DFT results

With PBE, we obtain for a neutral S vacancy (next to 3 Ga and 1 Li) in LiGaS2 in Pmn21 (vs. pure elements, 32 atoms/cell) (remark: doubtful: it includes the strain energy of another functional's geometry) an E_form of 2.7 eV.
With EAM (force field), we obtain for a PdNi2(11-20) slab in P-3m1 (6.5-Å-thick slab) a surface energy γ of 1.8 J/m².
Calculations on a free-standing 2D crystal of TaMo3Se8 with optB86b-vdW yield a workfunction of 5.5 eV.
Calculations on the neutral Sb self-interstitial in NaCl-type YSb (32-site supercell, μ_Y at the Y-rich limit) with LDA (remark: doubtful: it includes the strain energy of another functional's geometry) yield an E_form of 6.1 eV.
With LDA, we obtain for a sheet of r-BN in R3m (1 layer) an ionization potential of 6.1 eV.
With PBE, we obtain for a Te-on-As substitution in Ga2NAs in R3m (14.3% Te doping) a mean density of states in a window of roughly ±0.4 eV centred on EF of 0.146 states/eV per atom.
Calculations on L12-ordered Fe3Pt with PBE yield an a of 3.735 Å, a density of 11.55 g/cm^3, an average distance from each atom to its closest neighbor of 2.641 Å and a shortest nearest-neighbor distance of 2.641 Å. Experiment gives it a = 3.72 Å.
Calculations on an Y2Sc3N5(100) slab in C2/m (4.8-Å-thick slab) with PET-MAD-S 1.6 (machine-learned potential) yield a surface energy γ of 3.2 J/m².
Calculations on a free-standing 2D crystal of VPt3Se8 in P-3m1 (2 layers thick) with PW91 yield a mean density of states in a window of roughly ±0.2 eV centred on EF of 0.343 states/eV per atom, a spin polarization around the Fermi energy of 71.03 % and a maximum atom-resolved spin moment of 1.428 μ_B.
Calculations on a Ti2Mo2CN(100) slab in I-4m2 (4.2-Å-thick slab) with PBE yield an average distance from each atom to its closest neighbor of 2.026 Å, a film thickness (nucleus to nucleus) of 2.781 Å and a shortest nearest-neighbor distance of 2.007 Å.
With PBE+D3(BJ), we obtain for a free-standing 2D crystal of NbSTe in R3m (4 layers thick) an average distance from each atom to its closest neighbor of 2.572 Å, a thickness between the outermost atoms of 22.48 Å and a mean interlayer distance of 6.364 Å.
Calculations on a MnCoNi2(110) slab in Pmmm (8.3-Å-thick slab) with PBE yield a workfunction of 4.7 eV.